PBEsol + Landauer transport gives the N-terminated rock-salt TaN(111) / CsCl-type NiAl(110) junction (listed from the bottom up, matched at 11:8 surface cells, strained by up to 1.8%, each crystal's close-packed rows turned from the last one's by 8°) (remark: the same calculation in r2SCAN missed its lab check on sharp joins of pure metals; an idealized interface) a specific resistance of 3.41 fΩ m², a mean electron reflection probability (incident from the lower TaN) of 85.7 %, a mean electron reflection probability (incident from the upper NiAl) of 77.0 % and a Landauer conductance per area of 0.2387 ×10¹⁵ S/m².
r²SCAN predicts that orthorhombic Pca2₁ Hf0.5Zr0.5O2 ((001) film with ε_xx = ε_yy = +1% in the film plane, one quasirandom Hf16Zr16O64 supercell, monodomain, index 1 for the long axis, index 3 for the polarization direction relative to fluorite) (remark: not checked against measurements) has an elastic constant C44 of 89 GPa, an elastic constant C55 of 79 GPa and an elastic constant C66 of 117 GPa.
GGA-PBEsol gives oxygen atoms inserted at random interstitial positions in Al3 Ni2 [P-3m1] (3.0 defects per 100 lattice sites, starting position selected by DFT screening) (remark: the interstitials may not be on their most stable site; many interstitials left their starting site) a root-mean-square displacement of the atoms from their lattice sites of 0.08 Å, a largest principal strain against the perfect crystal at equal volume (in any cell, uncertain by up to 2 points) of 0.4 %, a mean number of Al neighbors of an interstitial of 3.6 and a mean number of Ni neighbors of an interstitial of 1.
r2SCAN+rVV10 gives Ti-doped wurtzite ZnO with Ti on 4.17% of cation sites and charge-compensating vacancies on 4.17% of cation sites (no applied stress, one SQS realization with cell contents Zn44Ti2O48) a density of 5.520 g/cm³, an effective polar phonon frequency (perpendicular to c) of 399 cm-1 and an effective polar phonon frequency (along c) of 357 cm-1.
HSE06 + a hydrogenic model with r2SCAN's band mass predicts that interstitial P in wurtzite InN [P63mc] (remark: an unsure finite-size correction; a lower state may be missing; the guest may have taken a host atom's site; this method missed its lab check) has a transition level above valence band (+5/+4) of 0.55 eV and a transition level below conduction band (+5/+4) of 0.13 eV.
transition-state theory with Eckart tunneling on r2SCAN-D4//ωB97X-D3(BJ) gives the gas-phase ligand exchange WF6 + AlH3 → WHF5 + AlH2F (remark: not checked against measurements; overstated, as the saddle lies below the reactants; the pair may be trapped as a complex) a log10 of the rate constant in cm³ molecule⁻¹ s⁻¹ (100 °C, high-pressure limit) of -12.1, a log10 of the rate constant in cm³ molecule⁻¹ s⁻¹ (200 °C, high-pressure limit) of -12.1, a log10 of the rate constant in cm³ molecule⁻¹ s⁻¹ (300 °C, high-pressure limit) of -12.1 and a log10 of the rate constant in cm³ molecule⁻¹ s⁻¹ (400 °C, high-pressure limit) of -12.1.
r2SCAN+rVV10 predicts that polar orthorhombic HfO2 whose cation sites are 6.25% La and 3.12% Ce, with 1.56% of the O sites vacant to compensate (stress-free, single Hf29La2CeO63 special quasirandom structure, collective polarization reversal through the Pbcm intermediate with oxygen crossing the cation planes) has a volume per cation site (at the transition state) of 33.36 Å³ and a calculated band gap (at the transition state) of 2.1 eV.
r²SCAN gives Ta [Im-3m] (relaxed [111] tensile loading at a fixed hydrostatic pressure of 8 GPa, with the pressurized crystal as the stress and strain reference) a distance between the Ta-Ta neighbours that the load stretches most (at 10% tensile strain) of 3.108 Å, a distance between the Ta-Ta neighbours that the load stretches most (at 12.5% tensile strain) of 3.178 Å, a distance between the Ta-Ta neighbours that the load stretches most (at 15% tensile strain) of 3.249 Å, a distance between the Ta-Ta neighbours that the load stretches most (at 17.5% tensile strain) of 3.320 Å and a distance between the Ta-Ta neighbours that the load stretches most (at 20% tensile strain) of 3.390 Å.